PET-OMat-S (machine-learned potential) gives V_Si[0] in nickel disilicide in I4/mcm, No. 140 (in-plane strain: +0.8% biaxial, plane: (001), cell size: 24 atoms, μ_Si at the Si-rich limit) a formation enthalpy of 0.31 eV. r2SCAN+D3(BJ) predicts that V_Sb[0] in rocksalt lanthanum monoantimonide in Fm-3m, No. 225 (32-atom simulation cell, Sb-rich chemical potentials) has a formation enthalpy of 3.69 eV.